Calculated properties

bulk diffusion of Ga in fcc Al; r2SCAN meta-GGA (remark: this method missed its lab check); migration energy of the Ga–vacancy pair on Al sites 0.78 eV
reaction Al(iPr-amd)(CH3)* → Al(iPr-amd)* + CH3* on Al/Co-terminated CoAl(110), iPr-amd: N,N'-diisopropylacetamidinate; r2SCAN+rVV10//rev-vdW-DF2 (remark: this method puts whole depositions too far uphill; the slab's lower magnetic state isn't used); surface reaction energy ΔE, each adsorbate in its own cell -0.69 eV
gas-phase reaction Al(CH3CH(CH3)O)(CH3)2 + Si(NH2)4 → Al(NHSi(NH2)3)(CH3CH(CH3)O)(CH3) + CH4, second reactant: a molecular model of an amino group; surface modeled: silicon nitride; ωB97M-V//ωB97X-D3(BJ) (remark: not checked against measurements); enthalpy of the singlet transition state relative to the separated reactants at 298 K 11.6 kJ mol⁻¹
Sn(NMe2)4 adsorbed on Mo(110), with half a layer of O in threefold hollows (2×1), coverage 0.89 per nm², intact; rev-vdW-DF2; min. d(N–Mo), adsorbate N to surface Mo 2.32 Å
elemental rhodium (Rh) (Fm$\bar{3}$m, No. 225), diffusion of interstitial Ar; PBEsol + harmonic transition-state theory on rescaled r2SCAN geometries and vibrations (remark: not checked against measurements; the small cell strains the interstitial, raising its energy; the small cell strains the saddle, raising its energy; most of the impurity would be trapped at vacancies, so a measured diffusivity would be lower); base-10 logarithm of the diffusivity D (m²/s) at 100 °C -15.9; base-10 logarithm of the diffusivity D (m²/s) at 400 °C -11.7; base-10 logarithm of the diffusivity D (m²/s) at 800 °C -9.7; diffusion E$_a$ (local Arrhenius slope, 400 °C) 0.70 eV; log10 of the diffusion pre-exponential factor D$_0$ (m²/s) at 400 °C -6.4
the gas-phase reaction HfBr4 + H2S → HfBr3(SH) + HBr; CCSD(T)//PBE0-D3(BJ) (remark: not checked against measurements; the barrier from the reactants' complex may be much higher); Δ‡H (one step, 298 K, from separated reactants) 72.4 kJ mol⁻¹
F-covered monoclinic ZrO$_2$($\bar{1}$11), 18.0 F atoms/nm², ligand transfer F* + AlCl(CH3)2 → Cl* + AlF(CH3)2, which hands Cl to a top Zr atom (originally bonded to 5 F and 3 O), 1.33 nm² cell; RPBE//r2SCAN+rVV10 (remark: not checked against measurements; the starting site has a lower form; the surface is metastable, as it has a lower form); E$_{ads}$ before reaction (negative = bound) -0.04 eV; reaction energy to the adsorbed products, referenced to the separated reactants, excluding desorption 0.26 eV; net reaction energy including product desorption, relative to the separated reactants, for the lowest-energy surface form found 0.34 eV
NH$_2$/H-terminated Si(100)-(2×1) (one of each per dimer, all NH$_2$ on the same side of the dimer row), band of the antisymmetric N-H stretch of NH2 bonded to Si (4 modes per cell) at the reacting site before the step N-H* + HfCl4 → N-HfCl3* + HCl, 1.2 nm² cell; r2SCAN+rVV10; average length of the bonds undergoing the stretching vibration 1.013 Å; longitudinal interatomic force constant (Cartesian IFC) of the bond 41.3 eV/Å²
single Ir atom adsorbed on the Cu(100) surface at a biaxial tensile strain of 1.5%; transition-state theory on PBEsol with r2SCAN+rVV10's prefactor (remark: not checked against measurements; the prefactor is assumed, and may be tenfold off); Γ$_{ex}$ per path for adatom exchange with a surface atom at 25 °C 11000 s⁻¹; Γ$_{ex}$ per path for adatom exchange with a surface atom at 100 °C 560000 s⁻¹; Γ$_{ex}$ per path for adatom exchange with a surface atom at 250 °C 4.8e+07 s⁻¹; Γ$_{ex}$ per path for adatom exchange with a surface atom at 400 °C 5.6e+08 s⁻¹
gaseous PtH(SiH3)(CH3)2(cod), cod: 1,5-cyclooctadiene; ωB97X-D3(BJ) (remark: a species has a lower, rearranged form); electric dipole magnitude 4.54 D
hydroxylated α-Al$_2$O$_3$(0001) slab bearing 15.3 bridging OH per square nanometer of surface, band of the O-H stretch of OH bonded to Hf (one mode per cell) at the reacting site after the step O-HfCl3* + H2O → O-HfCl2(OH)* + HCl (earlier: HfCl4 binds at O-H and loses Cl as HCl), 1.4 nm² cell; r2SCAN+rVV10 (remark: such values missed their lab check in r2SCAN+rVV10; the product may have lower forms); harmonic frequency ω 3847 cm^-1; Morse-estimated fundamental ν$_{01}$ 3661 cm^-1; harmonic wavenumber after deuteration (H → D) 2801 cm^-1
amorphous In-Ga-Zn oxide (In:Ga:Zn = 2:1:3), In atom (neighbours O at 2.17, 2.18, 2.20, 2.20, 2.20 and 2.26 Å; nearest metal Zn at 3.16 Å; 5.67 Å from the defect) at an O vacancy holding one H (charge 0; as H on metal; the missing O was bonded to 2 In and 1 Zn; nearest metals Zn at 1.8 Å, In at 2.1 Å, In at 2.3 Å, In at 3.4 Å and Zn at 3.4 Å); r2SCAN meta-GGA (remark: not checked against measurements; a learned potential made the glass; it may ionize in a larger cell; this method's Ga and In couplings were 30 to 70% too small in two measured radicals; the isotropic part lacks core polarization; this form is never the stable one in HSE06); A$_{iso}$(¹¹⁵In) 97.0 MHz; smallest-magnitude principal value of the ¹¹⁵In hyperfine tensor 94.0 MHz; A$_{mid}$(¹¹⁵In) (hyperfine principal value of intermediate magnitude) 94.0 MHz; ¹¹⁵In HFCC (largest-magnitude principal component) 102 MHz